Simulation summary

Q: What does optB88-vdW//rev-vdW-DF2 give for cyclo[C(CH3)(NCH3)N(CH3)SiH]* → SiHC(CH3)(NCH3)2* on Ni(111) (remark: the same calculation in rev-vdW-DF2 missed its lab check; only an estimate, as no saddle converged; further bonds break past the saddle)?
A: The transition-state energy relative to the adsorbed reactant is 1.73 eV.

Task: estimate the DFT-r2SCAN result for a lanthanum atom occupying a tantalum lattice site in tantalum mononitride (P-62m, #189) (lowest of the nonequivalent sites, elemental-reference or zero-vacancy-energy bounds for the rich limits, equilibrium with other compounds disregarded) (remark: not checked against measurements; may not be converged with the cell's size).
Answer: La impurity formation energy in the Ta-rich limit, referenced to bulk La 1.98 eV and La impurity formation energy in the N-rich limit, referenced to bulk La -0.72 eV